Simulation summary

Calculations on Sr/W-codoped ZrO2 in the antipolar Pbca phase, 6.25 cation% Sr and 6.25 cation% W (cell and ions relaxed to zero stress, single Zr28Sr2W2O64 SQS cell) with LDA (remark: not checked against measurements) yield a shortest axis of the pseudocubic unit cell of 5.014 angstrom, a second-longest pseudocubic lattice parameter of 5.057 angstrom and a longest pseudocubic lattice parameter of 5.216 angstrom.
Calculations on antipolar orthorhombic (Pbca) HfO2 doped with 12.5 cat.% Ce (0% biaxial strain relative to the polar phase's (001) plane, lowest-energy orientation for this phase, one Hf28Ce4O64 SQS cell) with LDA (remark: not checked against measurements) yield a shortest axis of the pseudocubic unit cell of 5.032 angstrom, a second-longest pseudocubic lattice parameter of 5.048 angstrom and a longest pseudocubic lattice parameter of 5.218 angstrom.
Calculations on tetragonal (P42/nmc) Hf0.5Zr0.5O2 with Mg on 6.25% of the cation sites and Ta on 12.5% of the cation sites (stress-free, one quasi-random Hf13Zr13Ta4Mg2O64 cell) with HSE06 (remark: not checked against measurements; the tetragonal cell is distorted, and is tetragonal only on average) yield a shortest axis of the pseudocubic unit cell of 5.043 angstrom, a second-longest pseudocubic lattice parameter of 5.062 angstrom and a longest pseudocubic lattice parameter of 5.200 angstrom.
Calculations on antipolar orthorhombic (Pbca) HfO2 with Y on 6.25% of the cation sites and compensating vacancies on 1.56% of the O sites (clamped to the polar phase's (001) plane at +1% biaxial strain, in its own lowest orientation, one quasi-random Hf30Y2O63 cell) with r2SCAN (remark: not checked against measurements) yield a shortest axis of the pseudocubic unit cell of 5.005 angstrom, a second-longest pseudocubic lattice parameter of 5.096 angstrom and a longest pseudocubic lattice parameter of 5.313 angstrom.
With r2SCAN+rVV10, we obtain for antipolar o-HfO2 (Pbca) with 6.25% Gd cation substitution compensated by 1.56% vacancies on the O sublattice (+2% biaxial strain relative to the polar phase's (111) plane, lowest-energy orientation for this phase, one Hf30Gd2O63 SQS cell) (remark: not checked against measurements) a shortest axis of the pseudocubic unit cell of 5.092 angstrom, a second-longest pseudocubic lattice parameter of 5.112 angstrom and a longest pseudocubic lattice parameter of 5.269 angstrom.
Calculations on m-phase Hf0.5Zr0.5O2 (P21/c) with a tin content of 6.25% of all cations (+2% biaxial strain relative to the polar phase's (111) plane, lowest-energy orientation for this phase, one Hf15Zr15Sn2O64 SQS cell) with LDA (remark: not checked against measurements) yield a shortest axis of the pseudocubic unit cell of 4.907 angstrom, a second-longest pseudocubic lattice parameter of 5.062 angstrom and a longest pseudocubic lattice parameter of 5.277 angstrom.
With LDA, we obtain for vacancy-compensated La-doped Pca2₁ ZrO2, La on 6.25% of cation sites and vacancies on 1.56% of O sites (-1% biaxial strain relative to the polar phase's (111) plane, lowest-energy orientation for this phase, one Zr30La2O63 SQS cell) (remark: not checked against measurements) a shortest axis of the pseudocubic unit cell of 5.024 angstrom, a second-longest pseudocubic lattice parameter of 5.069 angstrom and a longest pseudocubic lattice parameter of 5.213 angstrom.
Calculations on (Mg, Nb)-codoped t-HfO2 (P42/nmc) with dopants on 6.25% and 12.5% of cation sites, respectively (cell and ions relaxed to zero stress, single Hf26Nb4Mg2O64 SQS cell) with r2SCAN (remark: not checked against measurements; the tetragonal cell is distorted, and is tetragonal only on average) yield a shortest axis of the pseudocubic unit cell of 5.037 angstrom, a second-longest pseudocubic lattice parameter of 5.060 angstrom and a longest pseudocubic lattice parameter of 5.207 angstrom.
Calculations on Mg/Ta-codoped HfO2 in the antipolar Pbca phase, 3.12 cation% Mg and 6.25 cation% Ta (cell and ions relaxed to zero stress, single Hf29Ta2MgO64 SQS cell) with r2SCAN (remark: not checked against measurements) yield a shortest axis of the pseudocubic unit cell of 4.994 angstrom, a second-longest pseudocubic lattice parameter of 5.053 angstrom and a longest pseudocubic lattice parameter of 5.218 angstrom.
Calculations on La/V co-doped orthorhombic Pbcn HfO2 with 6.25% La and 6.25% V on the cation sites (cell and ions relaxed to zero stress, single Hf28La2V2O64 SQS cell) with PBEsol (remark: not checked against measurements) yield a shortest axis of the pseudocubic unit cell of 4.949 angstrom, a second-longest pseudocubic lattice parameter of 5.180 angstrom and a longest pseudocubic lattice parameter of 5.680 angstrom.
Calculations on vacancy-compensated Y-doped Pca2₁ HfO2, Y on 12.5% of cation sites and vacancies on 3.12% of O sites (0% biaxial strain relative to the polar phase's (001) plane, lowest-energy orientation for this phase, one Hf28Y4O62 SQS cell) with r2SCAN+rVV10 (remark: not checked against measurements) yield a shortest axis of the pseudocubic unit cell of 5.057 angstrom, a second-longest pseudocubic lattice parameter of 5.110 angstrom and a longest pseudocubic lattice parameter of 5.244 angstrom.
Calculations on t-Hf0.25Zr0.75O2:Gd (P42/nmc) with 6.25% Gd on the cation sublattice and 1.56% charge-compensating V_O on the O sublattice (cell and ions relaxed to zero stress, single Zr23Hf7Gd2O63 SQS cell) with r2SCAN+rVV10 (remark: not checked against measurements) yield a shortest axis of the pseudocubic unit cell of 5.100 angstrom, a second-longest pseudocubic lattice parameter of 5.108 angstrom and a longest pseudocubic lattice parameter of 5.183 angstrom.